We ran HSE06 on r²SCAN+rVV10 geometries on HfS₂ (P-3m1) with 2.08% As substitution for S (6.2×10²⁰ cm⁻³) (layered crystal in bulk form, neutral dopant superlattice, r2SCAN+rVV10 cell parameters of the undoped host, SOC excluded) (remark: not checked against measurements; the valence band edge is ill-defined) and found that its calculated mean energy of the lowest minority-spin As p level in the gap (above the valence band edge) is 0.040 eV, its calculated bottom of the lowest minority-spin As p level in the gap (above the valence band edge) is 0.02 eV, its calculated top of the lowest minority-spin As p level in the gap (above the valence band edge) is 0.050 eV, its filling of the lowest minority-spin As p level in the gap is 100 % and its share on As of the lowest minority-spin As p level in the gap is 28 %.